Ca<sub>2</sub>MnN<sub>2</sub> [I4/mmm]; r2SCAN+rVV10; maximum magnetic moment on an individual atom: 3.13 μ_B; saturation magnetization: 0.00 T; magnitude of the spin polarization at the Fermi level: 0.0 %; energy gain of the FM state over the most stable alternative spin configuration: -7.9 meV per magnetic atom
Gd<sub>2</sub>Ir<sub>11</sub>B<sub>4</sub> [C2/m]; r2SCAN meta-GGA; maximum magnetic moment on an individual atom: 7.09 μ_B; saturation magnetization: 0.69 T; magnitude of the spin polarization at the Fermi level: 11 %; energy gain of the FM state over the most stable alternative spin configuration: 1 meV per magnetic atom
PbFCl-type EuIF; r2SCAN meta-GGA (remark: the magnetic order is undecided); maximum magnetic moment on an individual atom: 6.78 μ_B; saturation magnetization: 1.00 T; energy gain of the FM state over the most stable alternative spin configuration: 0.0 meV per magnetic atom
CrVO<sub>3</sub>(OH) [Pc]; r2SCAN+U; maximum magnetic moment on an individual atom: 2.41 μ_B; saturation magnetization: 0.76 T; energy gain of the FM state over the most stable alternative spin configuration: 3 meV per magnetic atom